First-principles data

Q: What does SCAN give for hexagonal HfVN₂ (P6̄m2) (constrained to the HfNbN₂ lattice)?
A: The near-Fermi-level density of states (DOS, window half-width ≈ 0.2 eV) is 0.459 states/eV per atom and the mean Fermi velocity ⟨vF⟩ is 3.070 10⁵ m/s.